Q: What does r²SCAN give for K2SrZn2O4 [Pnna]?
A: The volumetric mass density is 4.17 g/cm³, the energy above the convex hull of competing phases is 27 meV atom⁻¹ and the cohesive energy is 3.82 eV per atom.